Simulation summary

Ca₂HfSnO₆ in I4mm, no. 107, under an applied pressure of 6 GPa
functional: SCAN
calculated smallest direct gap: 4.480 eV

LaTaO4 in P-4m2, on the lattice of LuTaO4
functional: r2SCAN
calculated smallest direct gap: 2.038 eV